Calculated properties

With r2SCAN+U, we obtain for ZnCrSnF6 [Cc] a conduction-band effective mass at 20° from [101] of 0.77 m₀, a m$_e$* along b of 2.1 m₀ and a conduction-band effective mass at 15° from [10$\bar{1}$] of 2.5 m₀.